Task: estimate the optB86b-vdW result for orthorhombic NiCuAl (Imma) (remark: doubtful: it includes the strain energy of another functional's geometry).
Answer: E_form -0.1 eV atom⁻¹

Q: What does HSE06 give for hexagonal Ti2Ge (P-62m) (remark: doubtful: it includes the strain energy of another functional's geometry)?
A: The E_form is -0.7 eV atom⁻¹.

Task: estimate the optB88-vdW result for rhombohedral TaSe2 (R-3m).
Answer: lowest optical phonon frequency at Γ (imaginary shown as negative) 139.8 cm^-1

Q: What does WC give for tetragonal LaCoIrGe2 (I-4m2)?
A: The calculated band gap is 0.0 eV.

Task: estimate the vdW-DF result for tetragonal NbNi2Al3 (P4/mmm).
Answer: atomic volume 14 Å³/atom

Task: estimate the LDA result for trigonal Mg2SeCl2 (P-3m1).
Answer: atomic volume 21 Å³/atom

Task: estimate the r2SCAN result for CV2 (P-3m1) (+2.4% uniaxial strain along [11-20]).
Answer: ⟨ε⊥⟩ -1.024 %

Task: estimate the PBEsol result for trigonal RuCu2Al3 (P-3m1).
Answer: intrinsic resistivity at 300 K 11 μΩ·cm

Q: What does LDA give for tetragonal CuPdAs (P4/nmm) (at the lattice parameters of RhPdAs)?
A: The density of states within about 0.2 eV of the Fermi energy is 0.450 states/eV per atom.

Q: What does HSE06+BSE give for rhombohedral Ca2LaNbO6 (R3) ((0001) plane strained biaxially by +2%) (remark: doubtful)?
A: The binding energy Eb of the lowest-energy direct exciton is 1.152 eV, the first bright exciton energy EX is 4.568 eV and the n_BSE(589 nm) is 2.145.

Q: What does r2SCAN give for orthorhombic Mo2CoB2 (Immm) ((001) plane strained biaxially by +1%)?
A: The calculated band gap is 0.0 eV.

Q: What does PET-OMat-S (machine-learned potential) give for rhombohedral MnMoF6 (R-3)?
A: The K0 is 14 GPa.

Q: What does HSE06 give for rhombohedral Mg4SSe2Te (R3m)?
A: The calculated band gap is 2.3 eV.

Task: estimate the PBEsol result for monoclinic Cu2CdSnSSe3 (Cm) (+3% uniaxial deformation along [010]) (remark: without LO-TO splitting).
Answer: highest-frequency Γ mode without LO–TO splitting 305 cm^-1

Q: What does r2SCAN give for tetragonal HfGe5N8 (I-4)?
A: The CBM effective mass is 0.24 m_e.

Q: What does PET-OMat-S (machine-learned potential) give for cubic TiS2 (+4.5% shear, axes [110] and [001])?
A: The lowest optical phonon frequency at Γ (imaginary shown as negative) is -82.05 cm^-1.